First-principles data

| formula | space group | theory | E_form [eV/atom] |
|---|---|---|---|
| ScCuBaSe3 | Cmcm, no. 63 | HSE06 | -1.72 |
| AuLiI4 | P21/c, no. 14 | optB86b-vdW | -0.44 |
| CoNi2Na3O6 | C2/m, no. 12 | r2SCAN+U | -1.38 |
| Co4Mn3Ge | I4/mmm, no. 139 | r2SCAN | -0.19 |